At the r2SCAN level, tetragonal Sc3MnRh4 [P4/mmm] shows an average Bader volume of Sc of 9.9 Å^3, an average Bader volume of Mn of 11.5 Å^3 and an average Bader volume of Rh of 21.5 Å^3.
According to r2SCAN, orthorhombic YScRh [Pnma] has a reflectivity at 450 nm of 47 %, a reflectivity at 550 nm of 45 %, a reflectivity at 633 nm of 50 % and a reflectivity at 650 nm of 51 %.
According to HSE06, gehlenite Ca2Al2SiO7 has a calculated minimum direct band gap of 6.35 eV and a calculated E_gap with SO coupling of 6.09 eV. Measurements on Ca2Al2SiO7 (P-421m) find an optical gap of 5.74 eV (tetragonal, powder, host absorption edge, undoped, diffuse reflectance).
At the r2SCAN level, alpha-WB [I4_1/amd] shows a reflectivity at 450 nm of 62 %, a reflectivity at 550 nm of 63 %, a reflectivity at 633 nm of 61 % and a reflectivity at 650 nm of 61 %.
According to r2SCAN, CaRhPdSn2 [P4/nmm] has an average Bader volume of Ca of 14.8 Å^3, an average Bader volume of Rh of 22.3 Å^3, an average Bader volume of Pd of 25.2 Å^3 and an average Bader volume of Sn of 23.0 Å^3.
According to r2SCAN, YGa2Ge [P4/mmm] has a hyperbolic spectral bandwidth Δ(ħω) of 0.00 eV and an average interband ε₂ between 800 and 2500 nm of 49.
At the HSE06 level, rhombohedral Ra3Mn2O8 [R-3m] shows a calculated minimum direct band gap of 3.54 eV and a calculated E_gap with SO coupling of 3.49 eV.
According to r2SCAN, U4PS3 [R-3m] has a μ_P of -0.09 μB and a μ_S of -0.04 μB.